{"formula": "Si DB with two Si and one O nearest neighbours near the interface of Si(001)/SiO2/HfO2:Al", "case": "0.4 Å into the Si from interface 4, the lower (001) face of Si against SiO2, total charge 0, reaction: Si• + H2 → Si-H + H", "xc": "LC-ωPBE", "remark": "one path at one site in one model; the released atom ends up bonded, not free; an end point may not be fully relaxed; the same calculation in HSE06 missed its lab check", "activation energy for the reverse reaction, Ea,r [eV]": 0.97}
{"formula": "a Si dangling bond (backed by two C and one O) near the interface of SiO2 on 3C-SiC(001)", "case": "0.8 Å into the 3C-SiC from interface 1, total charge 0, reaction: Si• + H2 → Si-H + H", "xc": "r2SCAN+rVV10", "remark": "one path at one site in one model; the products have a lower arrangement; the same calculation in HSE06 missed its lab check", "activation energy for the reverse reaction, Ea,r [eV]": 0.04}
{"formula": "bare bixbyite In2O3(111)", "case": "etch step *InCl2 + HCl(g) → *InCl2-Cl + H (on 1 O) (HCl splitting its H-Cl bond; once the site has reacted with 2 HCl), 1.78 nm² cell", "xc": "HSE06-D3(BJ)//r2SCAN+rVV10", "remark": "not checked against measurements; other bonds change too; the product isn't quite the equation's; the reference surface relaxed to a lower form", "ΔE‡_rev [eV]": 0.87}
{"formula": "otherwise clean Al0.25Ga0.75N(10-10)", "case": "reaction NH3(g) + CH3* → NH2* + CH4(g) (exchange with a surface group; the molecule's H atom bonds to the surface group's C atom, and the rest of the molecule stays on the surface) at a surface Ga atom, a neighbouring N bears H, 1.29 nm² cell", "xc": "ωB97M-V//r2SCAN+rVV10", "remark": "not checked against measurements; a higher saddle may lie on the way; one random arrangement of the alloy; the barrier may be largely the molecule's release from another site; the saddle covers only a later part of the step; the saddle covers only part of the step", "reverse barrier height with respect to the products in their adsorbed state [eV]": 0.74}
{"formula": "diamond(111) fully terminated by H, one per top-layer C atom", "case": "etch step (*C)2CH2 + H(g) → (*C)CH3 + *C• (H• breaking the C-C back bond; once the site has reacted with 1 H2), cell area 0.88 nm²", "xc": "ωB97M-V//r2SCAN+rVV10 with a CCSD(T) cluster correction", "remark": "this method missed its lab check on barriers; its electronic state is in doubt; semilocal DFT tends to lower or remove radicals' barriers", "backward reaction barrier [eV]": 2.33}
{"formula": "O vacancy near the SiO2/polar-GaN interfaces", "case": "6.1 Å into the amorphous SiO2 from interface 1, the Ga face, (0001), of GaN against SiO2, total charge +1, reaction: Si-H-Si → Si-Si + H on a nearby anion", "xc": "HISS", "remark": "one path at one site in one model; more than one step, with one saddle converged; the products have a lower arrangement; not checked against measurements", "activation energy for the reverse reaction, Ea,r [eV]": 0.79}
{"formula": "hydroxylated TiO2 (anatase) (001), 4.7 terminal OH/nm^2", "case": "reaction O-H* + SiH2(NEt2)2 → O-SiH2(NEt2)* + HNEt2 (first ligand exchange), surface supercell of 1.28 nm²", "xc": "RPBE//r2SCAN+rVV10", "remark": "r2SCAN+rVV10 missed its lab check on barriers; a barrierless path may exist; a higher saddle may lie on the way; the saddle covers only a later part of the step; the saddle covers only part of the step", "reverse barrier height with respect to the products in their adsorbed state [eV]": 0.21}
{"formula": "N vacancy near the SiO2/polar-Al0.25Ga0.75N interfaces", "case": "3.9 Å into the Al0.25Ga0.75N from interface 1, the metal face, (0001), of Al0.25Ga0.75N against SiO2, total charge +1, reaction: the N vacancy + H2 → 2 H on its cations", "xc": "HSE06", "remark": "one path at one site in one model; the H2 is bound to the site; an end point may not be fully relaxed; more than one step, with one saddle converged; the path dips below its end; not checked against measurements", "activation energy for the reverse reaction, Ea,r [eV]": 1.66}
{"formula": "otherwise H-terminated GaN(0001)", "case": "reaction Zn(C2H5)2(g) + NH2* → NH(ZnC2H5)* + C2H6(g) (exchange with a surface group; the two bonds swap partners) at a surface Ga atom, fractional H surface coverage 0.75, Ga-H at a neighbouring site, slab supercell with 1.05 nm² surface area per side", "xc": "r2SCAN+rVV10", "remark": "not checked against measurements; a barrierless path may exist; a higher saddle may lie on the way; the saddle covers only a later part of the step; the saddle covers only part of the step; the surface rearranged as it relaxed", "reverse barrier height with respect to the products in their adsorbed state [eV]": 0.38}
{"formula": "Si dangling bond back-bonded to three O atoms near the interface of SiO2 on Si0.5Ge0.5(001) strained to Si", "case": "3.6 Å into the amorphous SiO2 from interface 2, total charge 0, reaction: Si-H + H2O → Si-OH + H2", "xc": "HSE06", "remark": "one path at one site in one model; an end point may not be fully relaxed; the products have a lower arrangement; not checked against measurements", "activation energy for the reverse reaction, Ea,r [eV]": 1.93, "reaction energy ΔEr (EFS − EIS) [eV]": -0.38}
{"formula": "Si dangling bond with one Ge, one O and one Si neighbour near the interface of HfO2/SiO2 on (001)-oriented Si0.5Ge0.5 strained to Si", "case": "0.4 Å into the Si0.5Ge0.5 from interface 4, the lower (001) face of Si0.5Ge0.5 against SiO2, total charge 0, reaction: Si-H + H′2 → Si-H′ + HH′", "xc": "r2SCAN", "remark": "one path at one site in one model; the products have a lower arrangement; the same calculation in HSE06 missed its lab check", "activation energy for the reverse reaction, Ea,r [eV]": 1.65, "reaction energy ΔEr (EFS − EIS) [eV]": 0.67}
{"formula": "α-cristobalite SiO2(101) at a single-silanol coverage of 4.9 groups/nm²", "case": "etch step (*O)2TiF2 + HCl(g) → (*O)TiClF2 + *OH (HCl breaking the Ti-O back bond; once the site has reacted with 1 HF; Ti in place of the reacting Si atom; the site also has a dative bond to *OH), in-plane cell area of 1.63 nm²", "xc": "RPBE//r2SCAN+rVV10", "remark": "r2SCAN+rVV10 missed its lab check on barriers", "ΔE‡_rev [eV]": 0.46}
{"formula": "clean Rh(111)", "case": "reaction BH3 → BH2* + H* (dissociative adsorption), surface supercell of 0.99 nm²", "xc": "RPBE//r2SCAN+rVV10", "remark": "r2SCAN+rVV10 missed its lab check on barriers; a higher saddle may lie on the way; a lower path may exist; its electronic state is in doubt; other bonds change too; r2SCAN+rVV10's magnetism here may be an artefact; the saddle covers only a later part of the step; the saddle covers only part of the step", "backward reaction barrier [eV]": 0.17}
{"formula": "O vacancy near the a-HfO2/monolayer-WSe2 interface", "case": "6.3 Å into the amorphous HfO2 from interface 1, total charge 0, reaction: among the atoms of the O vacancy + H2, a step that breaks Hf-O, Hf-O, Hf-O and Hf-H and forms Hf-H and Hf-O", "xc": "HISS", "remark": "one path at one site in one model; a more direct path may be much lower; not checked against measurements", "activation energy for the reverse reaction, Ea,r [eV]": 0.33}
{"formula": "near-interface Si dangling bond with three Si back-bonds at Si2N2O/Si(001)", "case": "1.0 Å into the Si from interface 2, total charge 0, reaction: Si• + H2O → Si-OH + H", "xc": "RPBE", "remark": "one path at one site in one model; the bonds that change differ from those named; the released atom ends up bonded, not free; not checked against measurements", "activation energy for the reverse reaction, Ea,r [eV]": 1.02}
{"formula": "otherwise H-saturated Ge(110)", "case": "reaction AsH2* + H* → AsH* + H2(g) (elimination from an adsorbed fragment; the group's H leaves with the other site's H) at two bonded surface atoms (Ge-AsH2 and Ge-H), surface supercell of 1.36 nm²", "xc": "HSE06-D3(BJ)//r2SCAN+rVV10", "remark": "not checked against measurements; the path's product lies well above the lowest", "reverse barrier height with respect to the products in their adsorbed state [eV]": 0.11}